Calculated properties

DFT-r2SCAN gives a RuIr₂O₆(103) slab in P4₂/mnm a surface energy of 1.9 J m⁻².
DFT-PBEsol predicts that the (001) surface of MgV2Pd2 in I4/mmm has a surface energy of 1.6 J m⁻².
r2SCAN+rVV10 predicts that a CdPbAs₈(101̄) slab in P1̄ has a surface energy of 0.5 J m⁻².
DFT-r2SCAN gives a CuNi₃O₆(120) slab in Cmmm (remark: perhaps lowered by a distortion) a surface energy of 1.5 J m⁻².
DFT-r2SCAN predicts that a CoRhGe(001) slab in Cmcm has a surface energy of 1.5 J m⁻².
DFT-r2SCAN predicts that a KTi₂₂N₂₂(001) slab in P4/mmm (a different cut) has a surface energy of 0.2 J m⁻².
DFT-r2SCAN predicts that a Sm₂MoMn₃Ge₄(103) slab in P4̄m2 has a surface energy of 1.2 J m⁻².
DFT-r2SCAN gives a Sr₄Nb₅O₁₅(311) slab in C2/m a surface energy of 1.3 J m⁻².
DFT-r2SCAN gives the (210) surface of HfOS in P213 a surface energy of 1.1 J m⁻².
DFT-r2SCAN gives the (013) surface of VFeP in Pnma a surface energy of 2.2 J m⁻².
DFT-r2SCAN gives a SmCrCoSi₂(102) slab in P4/nmm a surface energy of 1.8 J m⁻².
DFT-r2SCAN gives a TiTa₂ON₄(001) slab in Pmma a surface energy of 1.0 J m⁻².
DFT-r2SCAN gives the (100) surface of SrHfO3 in Pnma a surface energy of 1.4 J m⁻².
DFT-r2SCAN predicts that a CsMgAlF₆(011) slab in Imma has a surface energy of 0.8 J m⁻².
r2SCAN+rVV10 gives a Cs₂HgSnTe₄(211) slab in I4̄2m a surface energy of 0.3 J m⁻².
DFT-r2SCAN predicts that a Fe₄CoSiB₂(103) slab in I4/mcm has a surface energy of 2.4 J m⁻².
DFT-r2SCAN predicts that a MnAlSi(103) slab in Pnma (spin-unpolarized) has a surface energy of 2.3 J m⁻².
DFT-r2SCAN predicts that the (110) surface of CaFeSn3 in Pm-3n (remark: perhaps lowered by a distortion) has a surface energy of 0.7 J m⁻².
DFT-r2SCAN predicts that a ScZr₂O₃(101̄1) slab in P6̄2m has a surface energy of 1.4 J m⁻².
DFT-r2SCAN predicts that the (10-12) surface of SrTiSi4N7 in P63mc (remark: may be polar) has a surface energy of 1.8 J m⁻².
DFT-r2SCAN predicts that a Ni₄Si₃B(011) slab in Pm (spin-unpolarized) has a surface energy of 1.5 J m⁻².
r2SCAN+U gives a Mn₃PdF₈(21̄1̄3) slab in R3̄ a surface energy of 0.7 J m⁻².
r2SCAN+rVV10 predicts that a Cu₂GaBS₄(103) slab in I4̄2m has a surface energy of 0.7 J m⁻².
DFT-r2SCAN gives the (112) surface of Ta24Os5Au3 in P4/mmm a surface energy of 2.7 J m⁻².
DFT-r2SCAN predicts that the (101̄7) surface plane of SiI₃ (disilicon hexaiodide) in R3̄ has a surface energy of 0.0 J m⁻².
r2SCAN+U gives a LiNi₂Fe₃O₄(BO₃)₂(101) slab in Pbam (remark: may be polar) a surface energy of 1.2 J m⁻².
DFT-r2SCAN predicts that the (010) surface of LiAlW2N4 in Pnnm (remark: may be polar) has a surface energy of 3.6 J m⁻².
DFT-r2SCAN predicts that the (0001) surface of NaAu3Sn4 in P63mc has a surface energy of 0.5 J m⁻².
DFT-PBEsol predicts that a CuAl(201) slab in P2₁3 has a surface energy of 1.1 J m⁻².
DFT-r2SCAN predicts that a GaAlS₃(010) slab in Cc has a surface energy of 0.5 J m⁻².
DFT-r2SCAN gives the (20-1) surface of Ni3Sn4 in C2/m (no spin) a surface energy of 1.0 J m⁻².
r2SCAN+rVV10 gives a Tl₅Te₂I(001) slab in I4/mcm a surface energy of 0.3 J m⁻².